Computed values

Cu3Te2O6Cl2 (space group C2/m) / r²SCAN+rVV10 / minimum tellurium–oxygen bond distance d_min: 1.84 Å / minimum copper–oxygen bond distance d_min: 1.90 Å / minimum copper–chlorine bond distance d_min: 2.28 Å
PdPtAuB (palladium platinum gold boride) (space group R3m) / r²SCAN / minimum platinum–boron bond distance d_min: 2.09 Å / minimum palladium–boron bond distance d_min: 2.22 Å / minimum palladium–gold bond distance d_min: 2.82 Å
Mg-Ga compound Mg13Ga16 (space group I-43m) / r²SCAN / nearest-neighbour spacing d(Ga–Ga): 2.64 Å / minimum magnesium–gallium bond distance d_min: 2.88 Å
MgIr2Si (space group P4/mmm) / r²SCAN / minimum iridium–silicon bond distance d_min: 2.49 Å / minimum magnesium–iridium bond distance d_min: 2.80 Å